Simulation summary

## wz-ZnO:Na,Al with 16.7% Na and 16.7% Al as percentages of all cation sites, zero external stress, random alloy modelled by one Zn₃₂Na₈Al₈O₄₈ SQS, no domain walls
r2SCAN+rVV10 results
clamped-ion piezoelectric constant e33: -0.46 C/m²
internal-strain part of the piezoelectric constant e33: 1.67 C/m²
clamped-ion elastic constant C33: 297 GPa

## amorphous indium gallium oxide with an atomic In:Ga ratio of 1:5, Ga atom (bonded to 5 O; 3.67 Å from the defect) at an O vacancy (charge 0; the missing O was bonded to 1 In and 3 Ga; nearest metals Ga at 1.3 Å, In at 2.2 Å, Ga at 2.4 Å, Ga at 3.0 Å and In at 3.5 Å)
DFT (r2SCAN) results
remark: not checked against measurements; a learned potential made the glass; with the core hole its sign may differ
initial-state Ga 1s binding-energy shift (relative to its element's mean in the defect-free film): 0.35 eV
initial-state Ga 1s binding-energy shift (relative to the same atom without the defect): 0.15 eV

## a-InGaZnO₄, O atom (bonded to 1 In and 2 Ga; to 1 In, 2 Ga and 1 Zn without the defect; 3.97 Å from the defect) at interstitial H (charge -1; as a hydroxyl; nearest metals Ga at 2.2 Å, Zn at 2.4 Å, Ga at 2.4 Å, In at 2.9 Å and Ga at 3.0 Å)
LAK on r2SCAN geometries results
remark: such values missed their lab check; a learned potential made the glass; metals trap two of the electrons, and in HSE06 such forms are almost never as stable as charge +1; includes a lasting rearrangement of the glass
quadrupole coupling C_Q of ¹⁷O: 4.92 MHz

## the reaction SiN(C(CH3)(NCH3))(CH3)* → Me-amd* + Si* on Sc/Si-terminated ScSi(010) (axes c < a < b), Me-amd: N,N'-dimethylacetamidinate
rev-vdW-DF2 results
remark: this method missed its lab check; the program warned about an electronic state
activation barrier from the adsorbed reactant: 0.09 eV

## Ta(CH₃CH(CH₂)CH₃)(CH₃)₃Cl* → Ta(CH₃)₃Cl* + CH₃CH(CH₂)CH₃* on the Al-terminated Al₃Ta(110) surface
rev-vdW-DF2 results
Ta-C distance in the transition state (breaking bond): 3.19 Å
magnitude of the transition state's imaginary frequency (rigid slab): 77 cm-1
net Bader charge on the adsorbate in the transition state: -2.03 e
zero-point correction to the forward barrier: -0.03 eV

## polar orthorhombic (Pca21) ZrO2 with Sc on 6.25% of the cation sites and Ta on 6.25% of the cation sites, stress-free, one quasi-random Zr28Sc2Ta2O64 cell, uniform polarization reversal through the tetragonal structure
DFT (LDA) results
remark: not checked against measurements
switching barrier: 42.4 meV per formula unit
energy of the reversed state relative to the start, with the dopants left in place: -0.8 meV per formula unit
spontaneous polarization (half the charge switched along c): 56.9 μC/cm²

## the fcc Rh(111) / FeB-type TiSi(010) junction, listed from the bottom up, matched at 15:3 surface cells, strained by up to 1.9%, each crystal's close-packed rows turned from the last one's by 8°
PBEsol + Landauer transport results
remark: the same calculation in r2SCAN missed its lab check on sharp joins of pure metals; an idealized interface; a lower structure may exist
specific resistance: 4.26 fΩ m²
mean electron reflection probability (incident from the lower Rh): 92.8 %
mean electron reflection probability (incident from the upper TiSi): 40.9 %
Landauer conductance per area: 0.1568 ×10¹⁵ S/m²

## Si(110) with a single hydrogen atom chemisorbed on each first-layer silicon atom, etch step (*Si)(*SiH)2SiH + HF(g) + H2O(g) → (*Si)(*SiH)2SiF + H2(g) + H2O(g) (HF replacing H, with H2O as the proton's relay), periodic slab with a lateral area of 1.25 nm²
RPBE//r2SCAN+rVV10 results
remark: r2SCAN+rVV10 missed its lab check on barriers
activation barrier (from the adsorbed state): 1.48 eV
transition-state energy (relative to the separated reactants): 1.22 eV
reverse barrier (from the adsorbed products): 2.08 eV

## EtSH adsorbed on α-cristobalite SiO2(101) with 4.9 Si-CH3 per nm², coverage 0.61 per nm², intact
r2SCAN+rVV10 results
deformation energy of the surface: 0.02 eV
deformation energy of the adsorbate: 0.00 eV
interaction energy of the deformed adsorbate and surface: -0.35 eV
nonlocal dispersion term of the adsorption energy: -0.21 eV

## gas-phase dissociative ionization e⁻ + GeCl3(OtBu) → GeCl3⁺ + OtBu + 2 e⁻
r2SCAN-D4//ωB97X-D3(BJ) results
remark: not checked against measurements
thermochemical threshold energy at 0 K: 12.02 eV

## amorphous Si2N2O, reaction Si-O + HF → Si-F + H-O of one molecule with one Si-O bond, at one 1.61 Å bond picked as typical, with the attacked Si bonded to 3 O and 1 N, and the leaving O to 2 Si at an angle of 122° to the bond
PBE0-D3(BJ) on r2SCAN+rVV10 geometries results
remark: not checked against measurements; a learned potential made the glass
energy of the molecule beside the bond before it reacts (relative to the free gas and the empty glass): -0.24 eV

## zinc-blende GaSb (space group F-43m), H on Sb's site, charge -2, H relaxed off the site, like an interstitial beside a vacancy, no free-carrier scattering, 1e20 defects/cm³
r2SCAN + T-matrix and Boltzmann transport results
remark: this method missed its lab check on dopants that give free carriers; the defect's scattering is probably a little low; rough, as an atom is too loosely held to be harmonic
mean phonon-defect scattering rate from the force-constant change alone (0.5 THz): 1.1 ns⁻¹
mean phonon-defect scattering rate from the force-constant change alone (1 THz): 190 ns⁻¹
mean phonon-defect scattering rate from the force-constant change alone (1.5 THz): 110 ns⁻¹
mean phonon-defect scattering rate from the force-constant change alone (2 THz): 100 ns⁻¹
mean phonon-defect scattering rate from the force-constant change alone (3 THz): 130 ns⁻¹

## diamond-cubic Ge (space group Fd-3m), W on Ge's site, in its lowest form at each charge
hybrid DFT (HSE06) results
relaxation volume (charge 0): 4.8 Å³
slope of the formation energy with tensile biaxial strain in the (001) plane (charge 0): -28 meV/%
slope of the formation energy with tensile strain under uniaxial stress along [110] (charge 0): -14 meV/%

## gaseous FeCl(CO)2, name: dicarbonylchloroiron
ωB97M-V//ωB97X-D3(BJ) results
remark: not checked against measurements; spin-contaminated
anion vertical detachment energy: 2.38 eV

## gaseous SiF(OH)3, name: fluorotrihydroxysilane
binary-encounter-Bethe (BEB) theory on Hartree-Fock orbitals with an ωB97M-V threshold results
remark: not checked against measurements
total electron-impact ionization cross section at 200 eV: 7.15 Å²
total electron-impact ionization cross section at 500 eV: 4.57 Å²
total electron-impact ionization cross section at 1000 eV: 2.87 Å²

## cubic Sc₂O₃, H–H defect pair (Hᵢ–Hᵢ), lowest formation energy configuration for each q
DFT (r2SCAN) results
remark: not checked against measurements
lowest principal value of the elastic dipole (positive if it expands the crystal) (charge 0): 3.1 eV
middle principal value of the elastic dipole (positive if it expands the crystal) (charge 0): 5.3 eV
highest principal value of the elastic dipole (positive if it expands the crystal) (charge 0): 6.2 eV